Calculated properties

single Cu adatom on Sn-substituted W(110) (Sn in 1/4 of the top layer) by r2SCAN+rVV10 (remark: the added element's arrangement is assumed) → minimum adatom–W distance in the ground-state adsorption geometry 2.54 Å, height above the topmost atom of the clean surface at the most stable adsorption site 1.21 Å, Bader charge in the most favourable adsorption site -0.25 e, size of the adatom's Hirshfeld spin moment at its lowest-energy binding site 0.00 μ_B
a single Co adatom on one layer of pseudomorphic W on Ru(0001) by r2SCAN+rVV10 (remark: functionals disagree on its spin; the added element's arrangement is assumed) → shortest distance to an W atom at the transition state of the lowest-barrier hop 2.44 Å, adatom height at the transition state of the easiest hop, relative to the clean surface's outermost atom 1.92 Å, atoms-in-molecules (AIM) charge at the saddle point of the minimum-barrier hop -0.07 e, unsigned Hirshfeld spin moment of the adatom in the transition state for the easiest hop 2.16 μ_B